Within DFT (r2SCAN), the 15 O atoms (those within 4 Å of the defect) at an O vacancy holding one H (charge +1; as H on metal; the missing O was bonded to 1 Ga and 3 Zn; nearest metals Zn at 2.0 Å, Zn at 2.0 Å, Ga at 2.1 Å, Zn at 2.1 Å and Ga at 3.2 Å) in amorphous oxide of Ga and Zn in the atomic ratio 1:1 (remark: not checked against measurements; a learned potential made the glass; without the cell's charged background, about 0.2 eV higher per unit of positive charge) is found to have a mean initial-state O 1s binding-energy shift (relative to the same atoms without the defect) of 0.06 eV.
Within DFT (r2SCAN), the 12 O atoms (those within 4 Å of the defect) at interstitial H (charge -1; as H on metal; nearest metals In at 1.8 Å, In at 2.0 Å, Ga at 2.8 Å, Ga at 2.8 Å and In at 3.2 Å) in amorphous In-Ga oxide (In:Ga = 1:5) (remark: not checked against measurements; a learned potential made the glass; usually not the lowest form at this charge; includes a lasting rearrangement of the glass; without the cell's charged background, about 0.2 eV higher per unit of positive charge) is found to have a mean initial-state O 1s binding-energy shift (relative to the same atoms without the defect) of -0.06 eV.
Within DFT (r2SCAN), the 11 non-hydroxyl O atoms (those within 4 Å of the defect) at interstitial H (charge -1; as a hydroxyl; nearest metals Ga at 2.3 Å, Ga at 2.4 Å, Ga at 2.4 Å, Zn at 2.7 Å and Ga at 3.1 Å) in amorphous Ga-Zn oxide (Ga:Zn = 5:1) (remark: not checked against measurements; a learned potential made the glass; metals trap two of the electrons; includes a lasting rearrangement of the glass; without the cell's charged background, about 0.2 eV higher per unit of positive charge) is found to have a mean initial-state O 1s binding-energy shift (relative to the same atoms without the defect) of -0.06 eV.
Within DFT (r2SCAN), the 11 O atoms (those within 4 Å of the defect) at interstitial H (charge -1; as H on metal; nearest metals Zn at 1.7 Å, Ga at 1.9 Å, Zn at 2.1 Å, Ga at 2.4 Å and Zn at 2.9 Å) in amorphous 1:3:6 indium-gallium-zinc oxide (remark: not checked against measurements; a learned potential made the glass; usually not the lowest form at this charge; without the cell's charged background, about 0.2 eV higher per unit of positive charge) is found to have a mean initial-state O 1s binding-energy shift (relative to the same atoms without the defect) of -0.12 eV.
Within DFT (r2SCAN), the 10 non-hydroxyl O atoms (those within 4 Å of the defect) at interstitial H (charge +1; as a hydroxyl; nearest metals Zn at 2.3 Å, Zn at 2.5 Å, Zn at 2.5 Å, Zn at 2.6 Å and Ga at 2.8 Å) in amorphous In-Ga-Zn oxide (In:Ga:Zn = 2:1:3) (remark: not checked against measurements; a learned potential made the glass; without the cell's charged background, about 0.2 eV higher per unit of positive charge) is found to have a mean initial-state O 1s binding-energy shift (relative to the same atoms without the defect) of 0.13 eV.
The 13 O atoms (those within 4 Å of the defect) at an O vacancy holding one H (charge -1; as H on metal; the missing O was bonded to 2 Ga and 1 Zn; nearest metals Ga at 1.7 Å, Zn at 2.0 Å, Ga at 2.5 Å, Zn at 3.0 Å and Ga at 3.1 Å) in amorphous oxide of Ga and Zn in the atomic ratio 2:1 was studied in DFT (r2SCAN) (remark: not checked against measurements; a learned potential made the glass; metals trap two of the electrons; without the cell's charged background, about 0.2 eV higher per unit of positive charge), where its mean initial-state O 1s binding-energy shift (relative to the same atoms without the defect) equals -0.12 eV.
The 13 non-hydroxyl O atoms (those within 4 Å of the defect) at interstitial H (charge +1; as a hydroxyl; nearest metals In at 2.5 Å, Zn at 2.5 Å, In at 2.6 Å, In at 2.8 Å and In at 3.0 Å) in amorphous In-Ga-Zn oxide (In:Ga:Zn = 4:1:1) was studied in DFT (r2SCAN) (remark: not checked against measurements; a learned potential made the glass; without the cell's charged background, about 0.2 eV higher per unit of positive charge), where its mean initial-state O 1s binding-energy shift (relative to the same atoms without the defect) equals 0.10 eV.
Within DFT (r2SCAN), the 10 O atoms (those within 4 Å of the defect) at an O vacancy (charge 0; the missing O was bonded to 1 Ga and 2 Zn; nearest metals Zn at 1.6 Å, Zn at 1.6 Å, Ga at 2.4 Å, Zn at 2.7 Å and Zn at 2.8 Å) in amorphous oxide of Ga and Zn in the atomic ratio 1:5 (remark: not checked against measurements; a learned potential made the glass) is found to have a mean initial-state O 1s binding-energy shift (relative to the same atoms without the defect) of 0.02 eV.
The 96 O atoms in amorphous oxide of In and Zn in the atomic ratio 2:1 (quenched sample no. 3, free of defects) was studied in DFT (r2SCAN) (remark: not checked against measurements; a learned potential made the glass), where its mean initial-state O 1s binding-energy shift (of the 9 bonded to 2 In and 1 Zn, relative to the mean of all) equals -0.21 eV, its mean initial-state O 1s binding-energy shift (of the 14 bonded to 2 In and 2 Zn, relative to the mean of all) equals 0.15 eV, its mean initial-state O 1s binding-energy shift (of the 11 bonded to 3 In, relative to the mean of all) equals -0.39 eV, its mean initial-state O 1s binding-energy shift (of the 32 bonded to 3 In and 1 Zn, relative to the mean of all) equals 0.10 eV, its mean initial-state O 1s binding-energy shift (of the 20 bonded to 4 In, relative to the mean of all) equals 0.06 eV and its mean initial-state O 1s binding-energy shift (of the 3 bonded to 1 In and 2 Zn, relative to the mean of all) equals -0.29 eV.